DFT results

formula	space group	functional	result
Na5Er4Si4O16F	I-4, #82	r2SCAN	d_NN(Si–O) 1.62 angstrom; d_NN(Er–O) 2.23 angstrom; d_NN(Na–O) 2.30 angstrom; d_NN(Er–F) 2.46 angstrom
Mg(OH)F	Pnma, #62	r2SCAN	d_NN(O–H) 0.96 angstrom; d_NN(Mg–F) 2.01 angstrom
Sr6FeTi3O14	P4mm	r2SCAN+U	d_NN(Fe–O) 1.91 angstrom; d_NN(Ti–O) 1.95 angstrom; d_NN(Sr–O) 2.47 angstrom
hexagonal MnAs	-	r2SCAN	d_NN(Mn–As) 2.59 angstrom
GeP3	R-3m, #166	r2SCAN+rVV10	closest P–P contact distance 2.22 angstrom; d_NN(Ge–P) 2.46 angstrom
Sr6Co(CN2)2N3	P21212, #18	r2SCAN	d_NN(C–N) 1.23 angstrom; d_NN(Co–N) 1.81 angstrom; d_NN(Sr–N) 2.51 angstrom
AgInS2	R-3m, #166	r2SCAN	d_NN(In–S) 2.65 angstrom; d_NN(Ag–S) 2.78 angstrom
åkermanite-type Sr2CoSi2O7	-	r2SCAN+U	d_NN(Si–O) 1.60 angstrom; d_NN(Co–O) 1.96 angstrom; d_NN(Sr–O) 2.55 angstrom
Nd3Sb5O12	I-43m, #217	r2SCAN	d_NN(Sb–O) 1.96 angstrom; d_NN(Nd–O) 2.33 angstrom
CaCo2Si2	I4/mmm, #139	r2SCAN	d_NN(Co–Si) 2.25 angstrom; d_NN(Ca–Si) 3.04 angstrom
Sr2Ag(PO4)2	C2/m	r2SCAN	d_NN(P–O) 1.52 angstrom; d_NN(Ag–O) 2.12 angstrom; d_NN(Sr–O) 2.53 angstrom
ScNbO4	Pnc2, #30	r2SCAN	d_NN(Nb–O) 1.88 angstrom; d_NN(Sc–O) 2.09 angstrom
MgGa2SiN4	I-42m	r2SCAN	d_NN(Si–N) 1.75 angstrom; d_NN(Ga–N) 1.95 angstrom; d_NN(Mg–N) 2.06 angstrom
ordered Mg0.75Hg0.25Te	P-43m, #215	r2SCAN+rVV10	d_NN(Mg–Te) 2.78 angstrom; d_NN(Hg–Te) 2.84 angstrom
Rb2LiAsO4	Cmc21	r2SCAN	d_NN(As–O) 1.69 angstrom; d_NN(Li–O) 1.88 angstrom; d_NN(Rb–O) 2.84 angstrom
CuV3O8	P-1, #2	r2SCAN	d_NN(V–O) 1.65 angstrom; d_NN(Cu–O) 1.91 angstrom
Tl2PdCl4	P4/mmm	r2SCAN+rVV10	d_NN(Pd–Cl) 2.32 angstrom; d_NN(Tl–Cl) 3.25 angstrom
ordered SrSe0.25S0.75	C2/m, #12	r2SCAN+rVV10	d_NN(Sr–S) 3.00 angstrom; d_NN(Sr–Se) 3.07 angstrom
Y3CuSiS7	P63	r2SCAN	d_NN(Si–S) 2.10 angstrom; d_NN(Cu–S) 2.22 angstrom; d_NN(Y–S) 2.76 angstrom
BaMo3Te3	P63/m, #176	r2SCAN+rVV10	closest Mo–Mo contact distance 2.64 angstrom; d_NN(Mo–Te) 2.85 angstrom; d_NN(Ba–Te) 3.53 angstrom
Na5MnO4	Pmn21, #31	r2SCAN+U	d_NN(Mn–O) 1.90 angstrom; d_NN(Na–O) 2.25 angstrom
Cs2SiP2	Ibam	r2SCAN+rVV10	d_NN(Si–P) 2.28 angstrom; d_NN(Cs–P) 3.49 angstrom
Ca3(BO3)As	P63/mmc, #194	r2SCAN	d_NN(B–O) 1.37 angstrom; d_NN(Ca–O) 2.34 angstrom; d_NN(Ca–As) 3.03 angstrom
SmMoO4Cl	C2/m, #12	r2SCAN	d_NN(Mo–O) 1.74 angstrom; d_NN(Sm–O) 2.36 angstrom; d_NN(Sm–Cl) 2.76 angstrom
MnRe2O8	C2/m, #12	r2SCAN+U+rVV10	d_NN(Re–O) 1.71 angstrom; d_NN(Mn–O) 2.13 angstrom
PrCrTeO6	P-31c	r2SCAN+U	d_NN(Te–O) 1.93 angstrom; d_NN(Cr–O) 1.99 angstrom; d_NN(Pr–O) 2.43 angstrom
Mg3Ti9O20	P1	r2SCAN+U	d_NN(Ti–O) 1.78 angstrom; d_NN(Mg–O) 1.99 angstrom
Ca(BF4)2	C2/m, #12	r2SCAN+rVV10	d_NN(B–F) 1.40 angstrom; d_NN(Ca–F) 2.32 angstrom
BaGa2Se2S2	Cccm, #66	r2SCAN+rVV10	d_NN(Ga–S) 2.30 angstrom; d_NN(Ga–Se) 2.39 angstrom; d_NN(Ba–Se) 3.31 angstrom
BaMgF4	Cmcm	r2SCAN	d_NN(Mg–F) 1.93 angstrom; d_NN(Ba–F) 2.64 angstrom
KAg2TaSe4	Ama2, #40	r2SCAN+rVV10	d_NN(Ta–Se) 2.40 angstrom; d_NN(Ag–Se) 2.60 angstrom; d_NN(K–Se) 3.50 angstrom
rock-salt PbTe	Fm-3m	r2SCAN+rVV10	d_NN(Pb–Te) 3.25 angstrom